Calculated properties

LDA on r²SCAN+rVV10 geometries run on short-circuited thin-film capacitor of (001)-oriented P4mm BaTiO3 contacted by the RuO2 planes of two SrRuO3(001) electrodes, 17 cation planes thick, ending in BaO, cubic perovskite SrRuO3 strained to fit the film, abrupt single-domain model, with Sr in place of all the outermost cations at its top interface, polarized toward the top interface (remark: not checked against measurements; sensitive to spin; a band edge may be pinned at the Fermi level; sensitive to spin in the reference capacitor) finished: shift of the top interface's electron barrier from the stoichiometric interface's = 0.03 eV
r²SCAN+rVV10 run on otherwise H-covered Si(001)-2×1, with its top layer of Ge, reaction GeH2* → Ge* + H2(g) (elimination from an adsorbed fragment; the group's H leaves with one of its own H atoms) bridging neighbouring atoms of two dimers in one row (Ge and Ge), 2.36 nm² cell finished: H-H distance at the transition state (a bond that the reaction forms) = 1.26 Å, Ge-H distance at the transition state (a bond that the reaction breaks, shorter of two) = 1.62 Å, Ge-H distance at the transition state (a bond that the reaction breaks, longer of two) = 1.69 Å, lower bound on the transition state's imaginary frequency = 1160 cm-1
BEEF-vdW on rev-vdW-DF2 geometries run on (-111) face of bare monoclinic HfO2, ordered monolayer of the carboxylic acid C9H18O2 (R-COOH → RCOO* + H*, R = octyl, H* on a surface anion) (remark: not checked against measurements; a small difference, which magnifies errors) finished: reaction energy per added molecule (on going from 2.29 to 4.58 per nm², negative if favourable) = -1.6 eV
r2SCAN run on NiAl in Pm-3m, #221, free-standing wire, 0.61 nm across and running along [110],, 10 atoms per repeat, as Al5Ni5, 300 K, current along the wire (remark: not checked against measurements; magnetic here, unlike the bulk, perhaps spuriously; functionals differ widely on its moments; its moments gain little, and may vanish with more k-points) finished: ballistic conductance = 4.00 G₀, ballistic conductance per cross-sectional area = 1.07 ×10¹⁵ S/m², ratio to the bulk's ballistic conductance per area = 1.04, ratio to the bulk's conductivity (at the same constant relaxation time) = 0.792, share of the ballistic conductance in the majority spin channel = 54 %
r2SCAN run on SiC in P63mc, #186, 4H polytype, in compression along [0001], other stresses relaxed finished: transverse strain (perpendicular to the load and to [2-1-10], at 21.5% compressive strain) = 4.9 %, transverse strain (perpendicular to the load and to [2-1-10], at 22% compressive strain) = 5.1 %
rev-vdW-DF2 run on Ni adsorbed on free-standing monolayer 1T-PtSe2 finished: most stable charge with Fermi level in mid gap = 0.00 e
r2SCAN run on InGaZnO4 (amorphous, low density, 4.75 g/cm³), Ga atom (with a share of the trapped electrons; neighbours O at 1.83, 1.88 and 1.88 Å; nearest metal In at 2.74 Å; 6.31 Å from the defect) at interstitial H (charge -1; as a hydroxyl; nearest metals In at 2.7 Å, In at 2.8 Å, In at 2.8 Å, Ga at 2.8 Å and Ga at 2.9 Å) (remark: not checked against measurements; a learned potential made the glass; it may ionize in a larger cell; metals trap two of the electrons, and in HSE06 such forms are almost never as stable as charge +1; includes a lasting rearrangement of the glass; without the cell's charged background, about 0.2 eV higher per unit of positive charge; with the core hole its sign may differ) finished: initial-state Ga 1s binding-energy shift (relative to its element's mean in the defect-free film) = 0.05 eV, initial-state Ga 1s binding-energy shift (relative to the same atom without the defect) = -0.19 eV
r2SCAN run on SiGe (F-43m) with B replacing 3.7% of the Ge atoms (8.7×10²⁰ cm⁻³), ordered alloy, periodic array of neutral dopants, at the undoped r2SCAN lattice, site symmetry -43m (remark: not checked against measurements) finished: mean nearest-neighbor distance of B = 2.113 Å, displacement of B from the lattice site = 0.00 Å, mean nearest-neighbor distance of the replaced atom in the undoped host = 2.402 Å